First-principles data

amorphous InGaO_x (In/Ga = 1/2), O atom (neighbours Ga at 1.82 Å (which has 5 O), Ga at 1.85 Å (4 O), In at 2.09 Å (6 O); 3.66 Å from the defect) at interstitial H (charge -1; as H on metal; nearest metals Ga at 1.5 Å, Ga at 1.9 Å, Ga at 2.8 Å, In at 3.0 Å and Ga at 3.1 Å) by r2SCAN (remark: such values missed their lab check; a learned potential made the glass; usually not the lowest form at this charge) => NQCC C_Q for ¹⁷O 4.76 MHz, quadrupole asymmetry parameter η 0.38
EtSH adsorbed on Si(100)-(2×1), with one Br on each dimer atom, intact molecule, surface coverage 0.85 nm^-2 by r²SCAN+rVV10 (remark: not checked against measurements) => electronic adsorption energy ΔE_ads, exothermic negative -0.31 eV